DFT results

With HSE06, we obtain for BaSrAl4O8 [Imm2] a theoretical band gap of 6.13 eV. With HSE06, we obtain for orthorhombic C2H8NO3P [No. 19] a theoretical band gap of 7.50 eV. Calculations on tetragonal EuCs2Br4 [No. 139] with HSE06 yield a theoretical band gap of 2.98 eV. Calculations on tetragonal IrY5S4 [No. 139] with r²SCAN yield a theoretical band gap of 0.00 eV. Calculations on triclinic TiPb2KBr8 [No. 2] with HSE06 yield a theoretical band gap of 2.51 eV. With HSE06, we obtain for monoclinic ScAuSrTe3 [No. 11] a theoretical band gap of 0.69 eV. With r²SCAN, we obtain for cubic AlCuIrZr [No. 216] a theoretical band gap of 0.00 eV. Calculations on monoclinic MgAg2Cl6 [No. 14] with HSE06 yield a theoretical band gap of 1.38 eV. Calculations on monoclinic Ru3ErBa4O12 [No. 8] with HSE06 (remark: 4f levels left out) yield a theoretical band gap of 1.61 eV. With r²SCAN, we obtain for orthorhombic PtRhRu [No. 44] a theoretical band gap of 0.00 eV. Calculations on monoclinic Cr2MgGe4O12 [No. 5] with r²SCAN+U yield a theoretical band gap of 2.82 eV. With HSE06, we obtain for monoclinic Li4MnCr3P4O16 [No. 6] a theoretical band gap of 3.49 eV. Calculations on monoclinic CoSr2N2 [No. 12] with HSE06 yield a theoretical band gap of 1.87 eV. In experiments on YLa (phase not stated), the band gap is 0 eV (a metal, no gap). With r²SCAN, we obtain for rhombohedral YLa [No. 160] a theoretical band gap of 0.00 eV. Calculations on rhombohedral Al2BaSb2 [No. 166] with HSE06 yield a theoretical band gap of 0.08 eV. With HSE06, we obtain for triclinic C10H16Li4N2O10 [No. 2] a theoretical band gap of 6.09 eV.